Simulation summary

SrMgPd in P21/c; r²SCAN; ρ: 4.73 g/cm³; formation energy with respect to competing phases: 36 meV/atom; crystal binding energy relative to isolated atoms: 3.04 eV/atom; N(E_F): 0.46 per eV per atom
rhombohedral IrCu₃ in R-3m; r²SCAN; magnetic moment per atom: 0.0 Bohr magnetons per atom
tetragonal GaIrO₄ in I4₁md; r²SCAN; magnetic moment per atom: 0.0 Bohr magnetons per atom
rhombohedral LaBiO₃ in R3c; r²SCAN; shear elastic modulus: 18 GPa; Young's modulus: 48 GPa
rhombohedral Rb₃Ag₃P₂ in R-3m; r²SCAN+rVV10; average volume per atom: 28 A^3/atom
Mg2Pd6P in Immm, (013) surface; r²SCAN; E_surf: 1.3 J/m²
rhombohedral BaAg₄Ge₂ in R-3m, spin-orbit: if heavy; r²SCAN with the coupling to phonons; Sommerfeld coefficient γ (r2SCAN, SOC-corrected where applicable): 11.85 mJ/(mol K²)
KGe3As3 in Pnma; r²SCAN+rVV10; shear elastic modulus: 17 GPa; Young's modulus: 39 GPa
orthorhombic Sc₃Mg₂Tc in Cmmm; revTPSS; ρ: 3.73 g/cm³; N(E_F): 0.81 per eV per atom
rhombohedral Cu₃ScSe₃ in R-3; HSE06 (remark: without LO-TO splitting); highest Γ-point phonon frequency: 223 cm-1
L12-ordered CuAu₃; G0W0@r²SCAN; G0W0 electron lifetime at 2 eV: 15.6 fs; inelastic mean free path (IMFP) of 2 eV electrons from G₀W₀: 24.0 nm; inelastic mean free path (IMFP) of 5 eV electrons from G₀W₀: 4.6 nm; inelastic lifetime τ of 2 eV holes in the G0W0 approximation: 18.6 fs; hole IMFP at 2 eV (G0W0): 3.2 nm
tetragonal HfFe₄P₂ in P4₂/mnm; r²SCAN; maximum local moment m_max: 2.42 μB; magnetic polarization J: 1.21 T; magnitude of the spin polarization at the Fermi level: 44 %; energy gain of the FM state over the most stable alternative spin configuration: 40 meV per magnetic atom
monoclinic SrLaTa₂O₃N₃ in Cm, (111) surface plane; r²SCAN; E_surf: 1.6 J/m²
rhombohedral Na₂Zr(OH)₆ in R-3; r²SCAN+rVV10 (remark: without LO-TO splitting); highest Γ-point phonon frequency: 3773 cm-1
monoclinic HfTi₃N in Pm, (100) surface plane; r²SCAN; E_surf: 2.1 J/m²
orthorhombic Mg₂VN₃ in Cmc2₁; r²SCAN's bands fitted to HSE06's (with spin-orbit coupling); bandgap of the input band structure (HSE06 with SOC): 3.04 eV
monoclinic ZnInAlTe₄ in P2/m; r²SCAN+rVV10; shear elastic modulus: 17 GPa; Young's modulus: 42 GPa
orthorhombic tungsten hemicarbide; Eliashberg theory (on r²SCAN's linear response, with PBEsol's spin-orbit correction); clean-limit coherence length (r2SCAN, with any SOC correction): 39 nm; electron–phonon coupling constant times mean square phonon energy (r2SCAN, including any spin–orbit correction): 825 meV²; ω_log (r2SCAN, with any SOC correction): 18.1 meV
orthorhombic Tc₂RuAl₂B₂ in Cmmm, spin-orbit: if heavy; r²SCAN; ω_log (r2SCAN, with any SOC correction): 27.0 meV; defect-free London length λ_L calculated with r2SCAN, including the spin-orbit correction if any: 57 nm; clean-limit coherence length (r2SCAN, with any SOC correction): 3806 nm; electron–phonon coupling constant times mean square phonon energy (r2SCAN, including any spin–orbit correction): 392 meV²; depairing critical current density in the clean limit: 0.83 MA/cm²
cubic gallium mononitride, temperature: 300; PBEsol; maximum directional κ_lat at room temperature from the phonon BTE with PBEsol force constants: 215.61 W/m·K; average κ_L at room temperature without isotope scattering (PBEsol, phonon BTE): 303.70 W/m·K; τ_4ph⁻¹/τ_tot⁻¹ of heat-carrying modes (300 K, BTE, PBEsol): 7.0 %; mean free path at which the normalised cumulative κ_ph reaches 0.5 at room temperature in PBEsol BTE calculations: 283.2 nm; κ_L along a at room temperature (PBEsol, phonon BTE): 215.61 W/m·K; κ_L along b at room temperature (BTE, PBEsol): 215.61 W/m·K; vs measured: GaN (P63mc): thermal conductivity = 2 W/(cm K) (single crystal, 1e+18 carriers per cm³, in the basal plane, 298 K, n-type, laser flash)
ScRuSi in P-62m; r²SCAN; ΔH_f: -1.0 eV/atom
orthorhombic Ba₃Ga₃Si in Imm2; r²SCAN; bulk modulus K: 31 GPa
tetragonal SrLa₂Se₄ in I-42d; Boltzmann equation in r²SCAN; off-diagonal fraction κ_OD/κ_L at room temperature (BTE, r2SCAN): 14.91 %; max-to-min anisotropy ratio of the phonon thermal conductivity at room temperature from r²SCAN BTE calculations: 1.01; lowest directional κ_L at room temperature (r2SCAN, phonon BTE): 1.43 W/m·K; average phonon broadening relative to mode frequency at room temperature from the BTE with the r2SCAN functional: 1.65 %; κ_l,avg at room temperature (r²SCAN): 1.44 W/m·K
triclinic Sr₅W₂N₇ in P-1; r²SCAN; average volume per atom: 18 A^3/atom